First-principles data

| formula | space group | method | result |
|---|---|---|---|
| LiBC₄N₄(110) slab | P4̄3m, cubic | r²SCAN | surface energy 0.24 J/m² |
| Na2Fe(SO4)F3 | P21/m | r²SCAN+U | largest atomic moment 4.03 μB; magnetisation 0.00 T; lead of parallel spins over the best other order -38 meV per magnetic atom |